Simulation summary

[PBEsol (partly with r2SCAN force constants) + T-matrix] c-boron phosphide, Cu_{i} defect, net charge +1 e (remark: not checked against measurements): f_res,min from the phonon scattering phase shifts, sharp or broad resonance = 3.8 THz
[PBEsol (partly with r2SCAN force constants) + T-matrix] monoclinic hafnia (#14), Ni_{i} defect, net charge +2 e (remark: not checked against measurements; the defect's scattering is probably a little low; a charged defect's resonance can depend on the cell's size; the host's anharmonic force constants fit less well than usual): f_res,min from the phonon scattering phase shifts, sharp or broad resonance = 4.6 THz
[r2SCAN + T-matrix] β-silicon carbide, Pt_{Si} defect, q = +1, 1 unpaired spin (remark: not checked against measurements; the defect's scattering is probably a little low; a charged defect's resonance can depend on the cell's size; leaves out scattering by the defect's spin or reorientation; rough, as its electronic state depends on the k-points; sensitive to a small gap between the defect's levels): f_res,min from the phonon scattering phase shifts, sharp or broad resonance = 2.2 THz
[PBEsol (partly with r2SCAN force constants) + T-matrix] zinc-blende GaAs (F-43m), interstitial Ti, charge +1, 3 unpaired electrons (remark: not checked against measurements; the defect's scattering is probably a little low; a charged defect's resonance can depend on the cell's size; leaves out scattering by the defect's spin or reorientation): f_res,min from the phonon scattering phase shifts, sharp or broad resonance = 2.0 THz
[HSE06 (partly with r2SCAN force constants) + T-matrix] Ge (germanium), P_{i} defect, net charge +1 e (remark: not checked against measurements; from a small supercell, whose images affect the defect strongly): f_res,min from the phonon scattering phase shifts, sharp or broad resonance = 1.2 THz
[r2SCAN + T-matrix] wurtzite GaN (P63mc), F on N's site, charge +2 (remark: not checked against measurements; the defect's scattering is probably a little low; a charged defect's resonance can depend on the cell's size): f_res,min from the phonon scattering phase shifts, sharp or broad resonance = 3.3 THz
[PBEsol (partly with r2SCAN force constants) + T-matrix] zinc-blende Ge0.5Si0.5 (#216), N_{i} defect, ordered cell, defect charge -1 (remark: not checked against measurements; from a small supercell, whose images affect the defect strongly; the real, disordered material conducts heat much less well): f_res,min from the phonon scattering phase shifts, sharp or broad resonance = 1.9 THz
[PBEsol (partly with r2SCAN force constants) + T-matrix] beta-silicon nitride, V_N, site: N, Wyckoff 2c (3-fold axis), charge state: +1 (remark: not checked against measurements; the defect's scattering is probably a little low; a charged defect's resonance can depend on the cell's size; this method makes the pure crystal's conductivity far too high; a lower structure may have been missed; this charge state may not be the stable one): f_res,min from the phonon scattering phase shifts, sharp or broad resonance = 4.3 THz
[r2SCAN + T-matrix] GaP (gallium(III) phosphide), H_{P} defect, charge state +2, H relaxed off-center (remark: not checked against measurements; the defect's scattering is probably a little low; a charged defect's resonance can depend on the cell's size; rough, as an atom is too loosely held to be harmonic): f_res,min from the phonon scattering phase shifts, sharp or broad resonance = 2.2 THz
[r2SCAN + T-matrix] rutile SnO2 (P42/mnm), interstitial Ni, charge +2, 2 unpaired electrons (remark: not checked against measurements; the defect's scattering is probably a little low; a charged defect's resonance can depend on the cell's size; leaves out scattering by the defect's spin or reorientation): f_res,min from the phonon scattering phase shifts, sharp or broad resonance = 3.1 THz
[PBEsol (partly with r2SCAN force constants) + T-matrix] wurtzite BeO (P63mc), La on Be's site, charge +1 (remark: not checked against measurements; the defect's scattering is probably a little low; a charged defect's resonance can depend on the cell's size): f_res,min from the phonon scattering phase shifts, sharp or broad resonance = 2.6 THz
[PBEsol (partly with r2SCAN force constants) + T-matrix] rutile germania (#136), S_{O} defect, zero net charge (remark: not checked against measurements): f_res,min from the phonon scattering phase shifts, sharp or broad resonance = 3.9 THz
[HSE06 (partly with r2SCAN force constants) + T-matrix] MgO (magnesia), C_{O} defect, uncharged, 2 unpaired e⁻ (remark: not checked against measurements; leaves out scattering by the defect's spin or reorientation; the change in the bonds probably reaches beyond the atoms calculated): f_res,min from the phonon scattering phase shifts, sharp or broad resonance = 14 THz
[r2SCAN + T-matrix] C (carbon) (#227), Cl_{C} defect, net charge: -1, number of unpaired electrons: 2 (remark: not checked against measurements; leaves out scattering by the defect's spin or reorientation): f_res,min from the phonon scattering phase shifts, sharp or broad resonance = 9.4 THz
[r2SCAN + T-matrix] α-Al2O3 (R-3c), interstitial N, charge -3 (remark: not checked against measurements; the defect's scattering is probably a little low; a charged defect's resonance can depend on the cell's size): f_res,min from the phonon scattering phase shifts, sharp or broad resonance = 5.4 THz